Q: What does r²SCAN give for Mo2SrO5 (No. 51)?
A: The cell volume per atom is 11.8 Å^3/atom.

Task: estimate the r²SCAN result for the Ti3BO (132) surface (No. 63).
Answer: surface energy per unit area 2.35 J/m²